## AsO3Y [R3m]
RS-DDH results
calculated band gap: 6.72 eV

## Sr4SnTe5 [I4/mmm], -1.5% uniaxial strain along [001]
GW (G0W0@PBE) results
calculated band gap: 1.23 eV

## Cu2HfP2 [P-3m1], at 8 GPa
HSE results
calculated band gap: 0.00 eV

## GaLaLi2O4 [I-42m], cell parameters taken from Li2LaAlO4
GGA-PBEsol results
calculated band gap: 4.34 eV

## Al6NbTa [P4/mmm]
GGA-PBEsol results
calculated band gap: 0.00 eV

## BrH4ILi2O2 [Pmm2], uniaxial strain ε = +1% along [001]
DD-RSH-CAM results
calculated band gap: 6.43 eV

## Al2S5SeZn3 [R3], under biaxial strain of -1.5% in the (0001) plane
LDA results
calculated band gap: 2.24 eV

## NiSbZr2 [Amm2]
LDA results
calculated band gap: 0.00 eV

## CCdZr2 [P63/mmc], cell parameters taken from Zr2InC
MS2 results
calculated band gap: 0.00 eV

## Hf3ZrSn2C2 [P3m1]
LDA (VWN) results
calculated band gap: 0.00 eV

## Ru3Zn [P-6m2], +2% biaxial strain in (10-10), no Poisson relaxation
GGA-PBEsol results
calculated band gap: 0.00 eV

## GeLa4Pt2Si5 [Fmm2]
HSE results
calculated band gap: 0.00 eV